Calculated properties

- Si(001)/Si₄O₅N₂ interface, Si dangling bond (backed by three Si, a model of the Pb1 centre) near the interface, 1.0 Å into the Si from interface 2, total charge 0, reaction: Si• + H2 → Si-H + H: HISS (remark: one path at one site in one model; the same calculation in HSE06 missed its lab check) reaction energy ΔEr with non-interacting reactants and non-interacting products 1.12 eV
- •Si≡Si3 defect near the Si₂N₂O/Si(001) interface, 1.0 Å into the Si from interface 2, total charge 0, reaction: Si• + HF → Si-F + H: RPBE (remark: one path at one site in one model; not checked against measurements) reaction energy ΔEr with non-interacting reactants and non-interacting products 0.96 eV
- N(Si)2 dangling-bond defect near the interfaces of Si₃N₄ with the polar faces of GaN, 2.4 Å into the amorphous Si3N4 from interface 2, the N face, (000-1), of GaN against Si3N4, total charge 0, reaction: N• + H2 → N-H + H: RPBE (remark: one path at one site in one model; not checked against measurements) reaction energy ΔEr with non-interacting reactants and non-interacting products 0.72 eV
- SiO₂ on pseudomorphic Si₀.₇₅Ge₀.₂₅(001) with the in-plane lattice constant of Si, Si dangling bond (backed by two Si and one Ge, a centre of the Pb family) near the interface, 0.9 Å into the Si0.75Ge0.25 from interface 1, total charge 0, reaction: Si• + H2 → Si-H + H: r²SCAN (remark: one path at one site in one model; the same calculation in HSE06 missed its lab check) reaction energy ΔEr with non-interacting reactants and non-interacting products 1.23 eV
- Si(110)/SiO₂ interface, Si dangling bond (backed by three Si, a centre of the Pb family) near the interface, 0.8 Å into the Si from interface 2, total charge 0, reaction: Si• + H2 → Si-H + H: HSE (remark: one path at one site in one model; this method missed its lab check) reaction energy ΔEr with non-interacting reactants and non-interacting products 1.23 eV
- a Si dangling bond (backed by two Si and one O) near the interface of Al2O3 on Si(001), 0.6 Å into the Si from interface 1, the upper (001) face of Si against Al2O3, total charge 0, reaction: Si• + HCl → Si-Cl + H: HISS (remark: one path at one site in one model; not checked against measurements) reaction energy ΔEr with non-interacting reactants and non-interacting products 0.96 eV
- a Si dangling bond (backed by three Si) near the interface of HfO2 on Si(001), 0.6 Å into the Si from interface 1, the upper (001) face of Si against HfO2, total charge 0, reaction: Si• + HF → Si-F + H: r2SCAN+rVV10 (remark: one path at one site in one model; an end point may not be fully relaxed; not checked against measurements) reaction energy ΔEr with non-interacting reactants and non-interacting products 0.46 eV
- a Si dangling bond (backed by two Si and one Ge) near the interface of SiO2 on Si0.5Ge0.5(001) strained to Si, 0.8 Å into the Si0.5Ge0.5 from interface 2, total charge 0, reaction: Si• + HF → Si-F + H: RPBE (remark: one path at one site in one model; not checked against measurements) reaction energy ΔEr with non-interacting reactants and non-interacting products 0.73 eV
- Ge•(Si₂Ge) dangling bond near the relaxed Si₀.₂₅Ge₀.₇₅(001)/SiO₂ boundary, 1.4 Å into the Si0.25Ge0.75 from interface 1, total charge 0, reaction: Ge• + HF → Ge-F + H: LC-ωPBE (remark: one path at one site in one model; not checked against measurements) reaction energy ΔEr with non-interacting reactants and non-interacting products 1.17 eV